DFT results

monoclinic ZnN₆ [No. 5], As incorporated on the Zn sublattice, 1 of 4 replaced; HSE06 (remark: doubtful); theoretical widest gap near the Fermi level: 2.007 eV
LaCO [C2/m], N substituting for C, 1 in 8; LDA (remark: doubtful: it includes the strain energy of another functional's geometry); substitution energy: -1.81 eV
triclinic Hf₃Ta₂NbC₆ [No. 2]; r²SCAN; density of states within about 0.4 eV of the Fermi level: 0.262 states/eV per atom
orthorhombic Ba₄Ni [No. 43], neutral H interstitial, 30-atom supercell; r²SCAN; density of states within about 0.4 eV of the Fermi level: 0.896 states/eV per atom